{"formula": "ArZrCl3", "sg": "#194", "xc": "r2SCAN+rVV10, for the best-conducting or the mean polarisation", "photon energy at which the interband ε2 reaches 1 for the best-conducting or the mean polarization [eV]": 0.37, "lowest plasmon energy for the most conductive or the average polarisation [eV]": 2.26}
{"formula": "CaGaGe", "sg": "#187", "xc": "r2SCAN, for the best-conducting or the mean polarisation", "photon energy at which the interband ε2 reaches 1 for the best-conducting or the mean polarization [eV]": 0.74, "lowest plasmon energy for the most conductive or the average polarisation [eV]": 13.59}
{"formula": "MoP2", "sg": "Cmc21", "case": "wavelength: 633, thickness: 10", "xc": "r2SCAN, for the best-conducting or the mean polarisation", "photon energy at which the interband ε2 reaches 1 for the best-conducting or the mean polarization [eV]": 0.54}
{"formula": "YAcSe2", "sg": "#160", "xc": "r2SCAN, for the best-conducting or the mean polarisation", "photon energy at which the interband ε2 reaches 1 for the best-conducting or the mean polarization [eV]": 0.36, "lowest plasmon energy for the most conductive or the average polarisation [eV]": 12.23}
{"formula": "Ca2GaGeN2", "sg": "P4mm", "xc": "r2SCAN+rVV10, for the best-conducting or the mean polarisation", "photon energy at which the interband ε2 reaches 1 for the best-conducting or the mean polarization [eV]": 0.49, "lowest plasmon energy for the most conductive or the average polarisation [eV]": 12.85}
{"formula": "TlPm2I2", "sg": "#166", "case": "wavelength: 530, thickness: 10", "xc": "r2SCAN, for the best-conducting or the mean polarisation", "photon energy at which the interband ε2 reaches 1 for the best-conducting or the mean polarization [eV]": 0.51}
{"formula": "Sc2AsCl2", "sg": "#164", "xc": "r2SCAN+rVV10, for the best-conducting or the mean polarisation", "photon energy at which the interband ε2 reaches 1 for the best-conducting or the mean polarization [eV]": 1.30, "lowest plasmon energy for the most conductive or the average polarisation [eV]": 9.38}
{"formula": "Rb5Sb4", "sg": "#12", "xc": "r2SCAN+rVV10, for the best-conducting or the mean polarisation", "photon energy at which the interband ε2 reaches 1 for the best-conducting or the mean polarization [eV]": 0.44, "lowest plasmon energy for the most conductive or the average polarisation [eV]": 0.89}
{"formula": "Nb4N5", "sg": "#87", "xc": "r2SCAN, for the best-conducting or the mean polarisation", "photon energy at which the interband ε2 reaches 1 for the best-conducting or the mean polarization [eV]": 0.62, "lowest plasmon energy for the most conductive or the average polarisation [eV]": 15.50}
{"formula": "fluorite-type yttrium dihydride", "xc": "r2SCAN+rVV10, for the best-conducting or the mean polarisation", "photon energy at which the interband ε2 reaches 1 for the best-conducting or the mean polarization [eV]": 2.06, "lowest plasmon energy for the most conductive or the average polarisation [eV]": 1.68}
{"formula": "Li2SrSi", "sg": "#59", "xc": "r2SCAN, for the best-conducting or the mean polarisation", "photon energy at which the interband ε2 reaches 1 for the best-conducting or the mean polarization [eV]": 0.80}
{"formula": "MgBC", "sg": "P-6m2", "xc": "r2SCAN, for the best-conducting or the mean polarisation", "photon energy at which the interband ε2 reaches 1 for the best-conducting or the mean polarization [eV]": 2.82, "lowest plasmon energy for the most conductive or the average polarisation [eV]": 3.63}
{"formula": "InHf2N3", "sg": "#166", "xc": "r2SCAN+rVV10, for the best-conducting or the mean polarisation", "photon energy at which the interband ε2 reaches 1 for the best-conducting or the mean polarization [eV]": 0.78, "lowest plasmon energy for the most conductive or the average polarisation [eV]": 0.51}
{"formula": "Hg3NbF6", "sg": "#162", "xc": "r2SCAN, for the best-conducting or the mean polarisation", "photon energy at which the interband ε2 reaches 1 for the best-conducting or the mean polarization [eV]": 6.10, "lowest plasmon energy for the most conductive or the average polarisation [eV]": 3.82}
{"formula": "Ca3Mg4Si4", "sg": "#71", "xc": "r2SCAN, for the best-conducting or the mean polarisation", "photon energy at which the interband ε2 reaches 1 for the best-conducting or the mean polarization [eV]": 0.38}
{"formula": "LuBr2", "sg": "P-3m1", "xc": "r2SCAN+rVV10, for the best-conducting or the mean polarisation", "photon energy at which the interband ε2 reaches 1 for the best-conducting or the mean polarization [eV]": 0.85, "lowest plasmon energy for the most conductive or the average polarisation [eV]": 2.33}
{"formula": "antiperovskite Y3SnC", "xc": "r2SCAN, for the best-conducting or the mean polarisation", "photon energy at which the interband ε2 reaches 1 for the best-conducting or the mean polarization [eV]": 0.61, "lowest plasmon energy for the most conductive or the average polarisation [eV]": 10.20}
{"formula": "Ag2ZnCl6", "sg": "#21", "xc": "r2SCAN+rVV10, for the best-conducting or the mean polarisation", "photon energy at which the interband ε2 reaches 1 for the best-conducting or the mean polarization [eV]": 0.50, "lowest plasmon energy for the most conductive or the average polarisation [eV]": 2.95}
{"formula": "1H-CaAlSi", "sg": "#187", "xc": "r2SCAN+rVV10, for the best-conducting or the mean polarisation", "photon energy at which the interband ε2 reaches 1 for the best-conducting or the mean polarization [eV]": 0.97, "lowest plasmon energy for the most conductive or the average polarisation [eV]": 0.98}
{"formula": "ZrBr3", "sg": "P63/mcm", "xc": "r2SCAN+D4, for the best-conducting or the mean polarisation", "photon energy at which the interband ε2 reaches 1 for the best-conducting or the mean polarization [eV]": 0.35}
{"formula": "CsTlI3", "sg": "#63", "xc": "r2SCAN+rVV10, for the best-conducting or the mean polarisation", "photon energy at which the interband ε2 reaches 1 for the best-conducting or the mean polarization [eV]": 0.93, "lowest plasmon energy for the most conductive or the average polarisation [eV]": 0.91}
{"formula": "MoI2F6", "sg": "#69", "xc": "r2SCAN, for the best-conducting or the mean polarisation", "photon energy at which the interband ε2 reaches 1 for the best-conducting or the mean polarization [eV]": 0.50, "lowest plasmon energy for the most conductive or the average polarisation [eV]": 3.03}
{"formula": "RbPt2B2", "sg": "#12", "xc": "r2SCAN, for the best-conducting or the mean polarisation", "photon energy at which the interband ε2 reaches 1 for the best-conducting or the mean polarization [eV]": 2.67, "lowest plasmon energy for the most conductive or the average polarisation [eV]": 1.42}
{"formula": "CaGaSi", "sg": "P-6m2", "case": "wavelength: 480, thickness: 10", "xc": "r2SCAN, for the best-conducting or the mean polarisation", "photon energy at which the interband ε2 reaches 1 for the best-conducting or the mean polarization [eV]": 0.83}
{"formula": "RbYI3", "sg": "#182", "xc": "r2SCAN+rVV10, for the best-conducting or the mean polarisation", "photon energy at which the interband ε2 reaches 1 for the best-conducting or the mean polarization [eV]": 4.81, "lowest plasmon energy for the most conductive or the average polarisation [eV]": 1.61}
{"formula": "IrI2F2", "sg": "#65", "xc": "r2SCAN, for the best-conducting or the mean polarisation", "photon energy at which the interband ε2 reaches 1 for the best-conducting or the mean polarization [eV]": 1.25, "lowest plasmon energy for the most conductive or the average polarisation [eV]": 2.89}
{"formula": "SrPtSb-type BaPtAs", "xc": "r2SCAN, for the best-conducting or the mean polarisation", "photon energy at which the interband ε2 reaches 1 for the best-conducting or the mean polarization [eV]": 0.59, "lowest plasmon energy for the most conductive or the average polarisation [eV]": 11.99}
{"formula": "SrAlSi", "sg": "P-6m2", "xc": "r2SCAN, for the best-conducting or the mean polarisation", "photon energy at which the interband ε2 reaches 1 for the best-conducting or the mean polarization [eV]": 0.86, "lowest plasmon energy for the most conductive or the average polarisation [eV]": 12.75}
{"formula": "Ba2P", "sg": "#166", "xc": "r2SCAN+rVV10, for the best-conducting or the mean polarisation", "photon energy at which the interband ε2 reaches 1 for the best-conducting or the mean polarization [eV]": 1.42, "lowest plasmon energy for the most conductive or the average polarisation [eV]": 0.88}
{"formula": "Li2Sb", "sg": "Pmmn", "xc": "r2SCAN, for the best-conducting or the mean polarisation", "photon energy at which the interband ε2 reaches 1 for the best-conducting or the mean polarization [eV]": 0.87, "lowest plasmon energy for the most conductive or the average polarisation [eV]": 2.64}
{"formula": "SrPtSb", "sg": "#187", "xc": "r2SCAN, for the best-conducting or the mean polarisation", "photon energy at which the interband ε2 reaches 1 for the best-conducting or the mean polarization [eV]": 0.87}
{"formula": "LiMgPt", "sg": "#216", "xc": "r2SCAN, for the best-conducting or the mean polarisation", "photon energy at which the interband ε2 reaches 1 for the best-conducting or the mean polarization [eV]": 0.48, "lowest plasmon energy for the most conductive or the average polarisation [eV]": 7.92}